At the DFT-r2SCAN level, tantalum nitride (P-6m2) (WC structure, under uniaxial compressive stress along [0001]) (remark: past the first instability in r2SCAN) shows a lowest phonon frequency (over a small supercell's wavevectors without the translations, negative if imaginary, at 20% compressive strain) of -0.85 THz.
At the DFT-r2SCAN level, sodium chloride (Fm-3m) (fully relaxed (110)[1-10] shear deformation) shows a lowest phonon frequency (over a small supercell's wavevectors without the translations, negative if imaginary, at 14% shear strain) of 0.46 THz.